Computed values

formula	system	theory	remark	ideal tensile strength change Δσ_max/σ_max(clean GB) [%]
Σ = 5 (210) symmetric tilt boundary about [001] in fcc copper decorated with substitutional magnesium	GB area per Mg atom 0.14 nm², pulled perpendicular to the GB at 0 K with Poisson contraction suppressed, GBs spaced 12 Å apart in a 30-site bicrystal of minimum transverse size 3.6 Å	r2SCAN	not checked against measurements	-31.5
interstitial B at the Σ5 (310)[001] symmetric tilt grain boundary in CsCl-type NiAl	GB area per B atom 0.52 nm², pulled perpendicular to the GB at 0 K with Poisson contraction suppressed, GBs spaced 13 Å apart in a 112-site bicrystal of minimum transverse size 5.7 Å	RPBE	not checked against measurements	10.0